We ran DFT (LDA) on 2H-MoS2 [P63/mmc] (at 0.5 gigapascals) and found that its computed band gap is 0.76 eV. When cubic Cs2AgYCl6 [Fm-3m] (ε_biax = -2% in the (001) plane) is calculated with MS2, the computed band gap is 4.13 eV. We ran vdW-DF on fcc Pt and found that its computed band gap is 0.00 eV. As measured, it has a band gap of 0 eV (a metal, no gap). When InF [Fm-3m] is calculated with rVV10, the computed band gap is 0.96 eV.